Calculated properties

r2SCAN + SOC predicts that holes in Ge3SiO8 (P3221) (remark: The holes are so heavy that they may hop rather than move in bands, which the calculation assumes) has a thermopower at 600 K for a doping level of 1e+18 cm⁻³ of 868 μV K⁻¹, a thermopower at 600 K for a doping level of 1e+19 cm⁻³ of 670 μV K⁻¹, a thermopower at 600 K for a doping level of 1e+20 cm⁻³ of 472 μV K⁻¹ and a thermopower at 600 K for a doping level of 1e+21 cm⁻³ of 274 μV K⁻¹.
HSE06 + SOC predicts that hole carriers in CaIn2As2 (R-3m, rhombohedral) has a thermopower at 600 K for a doping level of 1e+18 cm⁻³ of 400 μV K⁻¹, a thermopower at 600 K for a doping level of 1e+19 cm⁻³ of 219 μV K⁻¹ and a thermopower at 600 K for a doping level of 1e+20 cm⁻³ of 77 μV K⁻¹.